H2 on Al/Ir-terminated IrAl(110) with 11.7 preadsorbed H atoms/nm², periodic surface cell of 1.02 square nanometres by r2SCAN+rVV10//rev-vdW-DF2 (remark: the same calculation in rev-vdW-DF2 missed its lab check on clean surfaces; it may split as it lands) -> change in adsorbate binding energy from the clean surface (positive = weakened, negative = strengthened) -0.01 eV
a-Al2O3 on a-InGa3Zn2O8, model's only O atom bonded to two Al, one Ga and one In in the amorphous Al2O3 in a stack by PBEsol on HSE06 geometries (remark: atoms' shifts narrowly missed their lab check; one small model of the interface) -> initial-state contribution to the O 1s binding-energy shift, measured from the mean line inside amorphous Al2O3 0.62 eV
wurtzite AlN (P63mc), Pd on Al's site, charge 0, spin 3/2, about C3v symmetry, nucleus: Al with 4 N at 1.89 to 1.91 Å, 4.98 Å from the atom with the most spin by DD-PBE0 on HSE06 geometries (remark: the isotropic part lacks core polarization) -> isotropic component of the aluminum-27 hyperfine interaction 1.66 MHz, ²⁷Al anisotropic hyperfine constant b (A∥ = a + 2b) 0.37 MHz
gaseous Mo(NtBu)2Me, name: bis(tert-butylimido)(methyl)molybdenum by G0W0@ωB97X-D3(BJ)//ωB97X-D3(BJ) (remark: not checked against measurements) -> binding energy of occupied level 19, counted from the highest, with levels of like energy grouped 17.5 eV, binding energy of occupied level 20, counted from the highest, with levels of like energy grouped 21.2 eV, binding energy of occupied level 21, counted from the highest, with levels of like energy grouped 22.2 eV, binding energy of occupied level 22, counted from the highest, with levels of like energy grouped 22.6 eV, binding energy of occupied level 23, counted from the highest, with levels of like energy grouped 26.4 eV